Relaxed structures from a DFT study of Ge on In's site next to Mg on In's site in In2O3 (Ia-3); on the In site with 6 O at a mean 2.18 Å and the In site with 6 O at a mean 2.19 Å

They can include metastable forms, forms that only their symmetry keeps from distorting, and reference structures, such as a clean host or a free molecule. Many lattices were held, and may come from another functional. Learned potentials proposed many of the starting structures, and made any amorphous part.

A supercell with the defect (1 Ge, 62 In, 1 Mg and 96 O atoms, charge +1, net moment 1 μB), relaxed in HSE06:
160
Lattice="0 -10.157 -10.157 0 -10.157 10.157 -10.157 0 10.157" pbc="T T T"
In -2.147 -10.176 -7.66
O -0.96 -11.576 -6.485
O -1.411 -8.816 -6.103
In -2.528 -12.361 -5.099
In -5.041 -10.179 -5.092
O -1.418 -13.895 -4.112
O -3.667 -8.81 -4.114
O -4.091 -11.577 -3.748
O -1.339 -11.132 -3.692
O -0.973 -6.505 -3.743
In -2.188 -5.072 -2.552
In -2.195 -15.257 -2.539
In -2.867 -10.163 -2.544
In -5.106 -12.672 -2.21
O -6.477 -11.052 -1.514
O -3.738 -14.262 -1.427
O -0.969 -13.847 -1.354
O -1.331 -9.19 -1.429
O -0.958 -3.654 -1.364
O -4.077 -8.733 -1.341
O -1.413 -16.643 -0.974
O -3.684 -11.497 -0.983
O -1.415 -6.415 -0.973
In -7.669 -12.263 -0.081
In -5.082 -15.222 -0.007
In -0.005 -15.248 0.002
In -2.549 -13.039 -0.012
In -5.102 -10.144 -0.033
In -2.529 -7.958 0.006
In -5.084 -5.074 0.01
In -2.518 -2.866 -0.034
O -1.278 -1.241 0.788
O -3.651 -16.59 0.975
O -1.426 -11.502 0.96
O -6.488 -8.799 0.956
O -3.65 -6.412 0.972
O -0.813 -19.031 1.251
O -4.124 -13.803 1.335
O -6.122 -11.564 1.31
O -8.91 -10.936 1.271
O -0.97 -8.734 1.341
O -4.096 -3.637 1.332
O -1.355 -14.266 1.407
O -3.739 -9.191 1.411
O -6.432 -6.05 1.427
O -1.345 -4.042 1.405
In -0.009 -12.698 2.195
In -5.069 -7.611 2.195
In -2.885 -15.232 2.533
In -2.198 -10.157 2.54
In -7.287 -10.127 2.508
In -2.882 -5.059 2.53
In -5.102 -12.69 2.863
In -10.13 -7.637 2.872
In -0.025 -7.599 2.868
In -5.085 -2.546 2.883
O -1.341 -16.22 3.641
O -3.75 -11.132 3.648
O -1.352 -6.034 3.648
O -3.711 -0.976 3.627
O -4.112 -16.667 3.737
O -6.426 -14.277 3.662
O -9.188 -13.787 3.707
O -0.973 -11.569 3.733
O -8.802 -9.199 3.664
O -6.051 -8.736 3.727
O -4.105 -6.494 3.736
O -6.428 -4.089 3.667
O -3.671 -13.898 4.093
O -6.519 -11.503 4.078
O -1.409 -8.808 4.114
O -8.734 -6.428 4.111
O -3.658 -3.733 4.103
In -2.526 -17.437 5.062
In -5.079 -15.251 5.071
In 0.001 -15.23 5.078
In -7.619 -13.051 5.074
In -2.552 -12.355 5.065
In -10.145 -10.163 5.07
In -5.085 -10.161 5.075
In -7.608 -7.959 5.085
In -2.542 -7.28 5.08
In -5.083 -5.077 5.077
In -0.015 -5.068 5.069
In -7.637 -2.856 5.111
O -1.426 -13.881 6.043
O -8.734 -11.515 6.048
O -6.493 -16.696 6.075
O -3.651 -8.828 6.066
O -6.493 -6.423 6.058
O -6.06 -13.873 6.424
O -4.129 -11.597 6.424
O -9.186 -8.744 6.424
O -0.959 -6.53 6.431
O -6.05 -3.655 6.417
O -3.731 -16.203 6.489
O -8.81 -14.29 6.496
O -1.372 -11.107 6.485
O -6.418 -9.189 6.504
O -3.731 -6.055 6.498
O -8.827 -4.099 6.518
O -6.376 -19.509 6.766
In -5.023 -17.746 7.32
In -10.151 -12.709 7.271
In -0.019 -12.651 7.281
In -5.068 -7.621 7.279
In -7.282 -15.267 7.632
In -7.961 -10.159 7.62
In -2.886 -10.188 7.639
In -7.274 -5.071 7.614
In -10.148 -17.83 7.988
In -5.092 -12.716 7.96
In -10.149 -7.615 7.963
O -8.808 -16.266 8.748
O -3.731 -14.268 8.731
O -6.422 -11.125 8.748
O -8.806 -6.047 8.741
O -6.056 -16.663 8.832
O -9.191 -11.582 8.809
O -4.065 -8.746 8.822
O -6.041 -6.495 8.819
O -1.268 -9.358 8.871
O -9.366 -1.251 8.9
O -6.509 -13.896 9.185
O -3.675 -11.511 9.2
O -8.72 -8.811 9.2
O -6.523 -3.689 9.174
O -8.91 -19.054 9.372
Ge -10.147 -20.296 10.133
In -10.153 -5.057 10.14
In -7.654 -17.46 10.186
In -7.623 -12.352 10.162
In -10.155 -10.159 10.157
In -5.077 -10.16 10.171
In -2.513 -7.995 10.177
In -7.612 -7.266 10.164
O -8.745 -13.893 11.124
O -8.733 -3.655 11.097
O -6.476 -8.802 11.179
O -9.203 -16.644 11.516
O -6.054 -11.568 11.513
O -9.194 -6.458 11.497
O -8.814 -11.125 11.584
O -3.692 -9.183 11.592
O -6.426 -6.037 11.577
In -10.129 -2.494 12.293
In -5.08 -7.611 12.372
In -7.961 -15.224 12.708
In -7.282 -10.164 12.719
In -7.969 -5.041 12.673
O -8.829 -9.172 13.816
O -9.189 -13.807 13.897
O -6.078 -8.728 13.995
O -8.757 -6.39 14.243
O -6.495 -11.487 14.283
In -7.707 -7.921 15.21
In -10.14 -10.162 15.259
O -8.755 -11.496 16.271
O -9.095 -8.748 16.633
Mg -8.103 -10.183 17.823
